low-density amorphous InGaZnO4 (5.53 g/cm³), O atom (bonded to 1 In and 2 Ga at 1.81 to 2.18 Å), quenched structure 5, no defects by r²SCAN (remark: such values missed their lab check; a learned potential made the glass; the sign means little, as η is near 1) -> quadrupole coupling C_Q of ¹⁷O -4.08 MHz, field-gradient asymmetry η 0.97